Computed values

CO adsorbed on Rh(211) precovered with 9.4 CO per nm², 1.07 nm² cell; rev-vdW-DF2; shortest bond from adsorbate C to surface Rh: 2.07 Å; C-O bond length within the adsorbate: 1.19 Å